{"compound": "clean Si(111)-2×2 with adatoms", "system": "reaction GeH3Cl(g) → GeH3* + Cl* (dissociative adsorption; GeH3 goes to the Si rest atom and Cl to the Si adatom) at an adatom and the nearest rest atom (bare Si and bare Si), 1.54 nm² cell", "method": "transition-state theory on rev-vdW-DF2//r2SCAN+rVV10", "remark": "r2SCAN+rVV10 missed its lab check on barriers", "log10 of the rate constant in s⁻¹ from the adsorbed state at 800 °C": 10.6}
{"compound": "hydroxylated monoclinic HfO2(-111) slab carrying 2.3 bridging and 2.3 terminal OH groups per square nanometer", "system": "band of the bend of OH bonded to two Hf (the highest in wavenumber of 4 such; 2 modes per cell) at the reacting site after the step (O)2HfCl2* + H2O → (O)2HfCl(OH)* + HCl (earlier: HfCl4 binds at O-H and loses Cl as HCl, then the grafted group loses Cl as HCl to another O-H), 1.3 nm² surface cell", "method": "r2SCAN+rVV10", "remark": "such values missed their lab check in r2SCAN+rVV10; the product may have lower forms", "intensity-weighted band center in the harmonic approximation [1/cm]": 1076, "harmonic band position after H → D exchange [1/cm]": 780}
{"compound": "amorphous SiO2 surface model (OH coverage = 4.1 nm⁻²)", "system": "band of the Si-O stretch of O bonded to Ru and Si (mixed with the Si-O stretch of OH bonded to Si; the lower in wavenumber of 2 such; one mode per cell) at the reacting site after the step O-H* + O-Ru(C5H5)* → (O)2Ru* + CpH (earlier: RuCp2 binds at O-H and loses Cp as CpH), 1.5 nm² surface cell", "method": "DFT-PBEsol", "remark": "such values missed their lab check in r2SCAN+rVV10; one small patch, and a learned potential made the glass; the product may have lower forms", "harmonic frequency [1/cm]": 877}
{"compound": "reaction HI* → H* + I* on Ru(0001) precovered with 1.3 dmpd per nm²", "system": "1.59 nm² cell, dmpd: 2,4-dimethylpentadienyl", "method": "harmonic transition-state theory on r2SCAN+rVV10//rev-vdW-DF2", "remark": "the same calculation in rev-vdW-DF2 missed its lab check on clean surfaces' barriers; the saddle is mainly another motion than the bond's breaking", "log10(k_rev/s⁻¹) at 300 °C, per site at unit coverages": -10.6}
{"compound": "S on As's site with added H near the interface of Al2O3 on As-terminated In0.5Ga0.5As(001)", "system": "4.0 Å beneath the top (001) surface of In0.5Ga0.5As, As-terminated, in contact with Al2O3, interface 1", "method": "DFT-HSE06", "remark": "one site in one model; one charge is only metastable; its depth differs with its charge; this method missed its lab check", "E(+2/+1) − EV, with EV of In0.5Ga0.5As [eV]": 0.70}
{"compound": "Mn_3 on clean GaAs(110)", "system": "most stable three-dimensional or standing geometry", "method": "r2SCAN+rVV10", "remark": "an atom lies within the surface", "closest Mn···Mn contact within the cluster [Å]": 2.80, "shortest distance to a surface As atom [Å]": 2.46, "cluster net charge from Bader analysis [e]": 2.33, "Hirshfeld net spin population N↑ − N↓ of the cluster [Bohr magnetons]": 4.0, "adhesion energy relative to the free cluster frozen in its supported geometry (positive = bound) [eV]": 6.01}
{"compound": "β-Si3N4(0001) covered with NH2 (6.0 nm⁻²) and NH (6.0 nm⁻²)", "system": "band of the antisymmetric Si-N stretch of NH2 bonded to two Si (mixed with the bend of NH bonded to two Si; 2 modes per cell) at the reacting site after the step N-MoF5* + N2H4 → N-MoF4(NHNH2)* + HF (earlier: MoF6 binds at N-H and loses F as HF; one surface proton had also moved), 1.5 nm² surface cell", "method": "DFT-PBEsol", "remark": "not checked against measurements; the product may have lower forms; less sure, as it couples to atoms that were held; rough, from few k-points", "infrared intensity per cell, sum of the two in-plane polarizations [km/mol]": 280}
{"compound": "O-site F dopant in amorphous InGaZnO (In/Ga/Zn = 2/1/3)", "system": "in place of an O atom that was bonded to two Zn (1.98, 2.08 Å) and two In (2.17, 2.22 Å)", "method": "HISS", "remark": "a learned potential made the glass; not checked against measurements; one site in one model", "Fermi level, counted upwards from the conduction band minimum, at which the ion takes two electrons and parts into a neutral O vacancy and a distant ion (charge +1) [eV]": 0.74}
{"compound": "H loss from SiH2I2* to give SiHI2* and H* on the Si-terminated (112) facet of tetragonal-phase MoSi2 already carrying 6.5 Br adatoms per nm²", "system": "supercell area of 1.24 nm²", "method": "rev-vdW-DF2", "remark": "this method missed its lab check on clean surfaces' barriers; the layer has a lower arrangement that the search missed; the surface itself rearranges; the layer rearranges into a higher form than its reference, and a lower one may exist", "apparent activation energy relative to the gas-phase reactant [eV]": 1.10}
{"compound": "non-polar orthorhombic (Pbcn) HfO2 with N on 3.12% of the anion sites and compensating vacancies on 1.56% of the O sites", "system": "pseudomorphic to the polar phase's (001) plane biaxially strained by -2%, adopting its own minimum-energy orientation, Hf32O61N2 cell", "method": "DFT-PBEsol", "remark": "not checked against measurements", "energy relative to the polar o-phase (Pca2_1) film [meV per formula unit]": 57.7}
{"compound": "BiSbTe3", "space_group": "P2/m, #10", "system": "interstitial O atom, ordered phase of the alloy", "method": "DFT-HSE06", "minimum O–Te interatomic distance in charge state 0 [Å]": 1.93, "minimum O–Sb interatomic distance in charge state -2 [Å]": 2.04}
{"compound": "copper (Cu)", "space_group": "Fm-3m, #225", "system": "ordered alloy with Se on 1 of 16 Cu sites, charge-neutral Cu15Se supercell (Im-3m) under uniaxial tensile stress along [110]", "method": "DFT-r2SCAN", "d(Cu–Cu) (most elongated Cu–Cu bond, tensile strain ε = 0%) [Å]": 2.619, "d(Cu–Cu) (most elongated Cu–Cu bond, tensile strain ε = 1%) [Å]": 2.650, "d(Cu–Cu) (most elongated Cu–Cu bond, tensile strain ε = 2.5%) [Å]": 2.695, "d(Cu–Cu) (most elongated Cu–Cu bond, tensile strain ε = 5%) [Å]": 2.769, "d(Cu–Cu) (most elongated Cu–Cu bond, tensile strain ε = 6.2%) [Å]": 2.806, "d(Cu–Cu) (most elongated Cu–Cu bond, tensile strain ε = 7.5%) [Å]": 2.843}
{"compound": "ordered Hf0.5Zr0.5O2", "space_group": "Pc, #7", "system": "W-H pair (W_Hf–H_i), polar orthorhombic phase, Hf and Zr in alternate (001) planes, charge 0, spin 1/2, about C1 symmetry, nucleus: O with 1 W at 2.12 Å, 2 Zr at 2.16 to 2.30 Å and 1 Hf at 2.26 Å, 2.12 Å from the atom with the most spin", "method": "DD-PBE0 on HSE06 geometries", "¹⁷O isotropic hyperfine coupling constant [MHz]": 1.43, "axial component of the ¹⁷O hyperfine tensor, (A∥ − A_iso)/2 [MHz]": -4.31, "spin density integrated over the atom's Voronoi cell [electrons]": 0.036}
{"compound": "layered hexagonal (held flat) AlN with Zn on 8.33% of the cation sites and Ti on 8.33% of the cation sites", "system": "clamped to the wurtzite phase's (0001) plane at +1% biaxial strain, one quasi-random Al40Zn4Ti4N48 cell", "method": "r2SCAN+rVV10", "cell volume per cation [Å3]": 19.16, "c/a ratio": 1.391, "average in-plane stress (positive = tensile, negative = compressive) [GPa]": -23.6}
{"compound": "bare Ir(111)", "system": "Cl atom (bonded to Ta) of intact adsorbed TaCl5, coverage 0.98 per nm²", "method": "RPBE ΔSCF on r2SCAN+rVV10 geometries", "remark": "not checked against measurements; a charge-transfer final state, so the main line may lie higher", "ΔEB(Cl 2p3/2) + Φ(adsorbate-free surface), relative to the average over 5 Cl bonded to Ta in gaseous TaCl5 [eV]": -2.51}
{"compound": "amorphous silicon nitride with excess silicon and 13 at.% incorporated H (SiN:H, simulated as Si52N56H16)", "system": "reaction Si-N + HCl → Si-Cl + H-N of one molecule with one Si-N bond, at one 1.73 Å bond picked as typical, with the attacked Si bonded to 1 H, 2 N and 1 Si, and the leaving N to 3 Si at angles of 108° and 127° to the bond, at the transition state", "method": "r2SCAN+rVV10", "remark": "the glass is a bond-switching model; the highest of 2 saddles; the attacked bond doesn't fully break; a higher saddle may lie on the way", "Bader charge on Si at the site of attack [e]": 2.19, "atoms-in-molecules (AIM) net charge of the leaving nitrogen [e]": -2.06, "Bader charge on the Cl atom of the molecule [e]": -0.71, "atoms-in-molecules (AIM) net charge of the transferred hydrogen [e]": 0.48}